Task: estimate the HSE06 result for OsAsSb (Pmn21).
Answer: calculated energy gap 1.1 eV

Task: estimate the PBEsol+D3 result for CN2OS2 (P212121) (remark: doubtful: it relaxed to a cell whose proportions differ from the given one's by over 8%).
Answer: m_e* 1.92 mₑ

Q: What does r2SCAN give for CsF6LiZr (P312, #149)?
A: The reciprocal of the direction-averaged inverse hole effective mass is 2.466 mₑ.

Q: What does PBEsol give for BaSr2Mg6N6 (P-31m)?
A: The m_e* is 0.50 mₑ.

Task: estimate the PBEsol+DMFT result for Hf2MoN3 (Immm, #71).
Answer: largest local d moment surviving at long times in the paramagnet 0.215 μB, largest unscreened (instantaneous) d-shell local moment 1.618 μB and ratio of the quasiparticle effective mass to the band mass 1.175

Q: What does PET-OMat-S (machine-learned potential) give for CuGaLa2 (Pmm2, #25)?
A: The lowest zone-center optical phonon frequency (negative if imaginary) is 46.85 cm⁻¹.

Task: estimate the r2SCAN result for Al6AsP2Sb3 (P3m1, #156) (remark: without LO-TO splitting).
Answer: highest optical phonon frequency at Γ 439 cm⁻¹

Task: estimate the r2SCAN result for CaIn3 (Fm-3m, #225).
Answer: ρ 5.956 g/cm3, mean nearest-neighbour distance 3.265 Å, lattice parameter a 7.541 Å and average of the 8 shortest interatomic distances from the In site 3.265 Å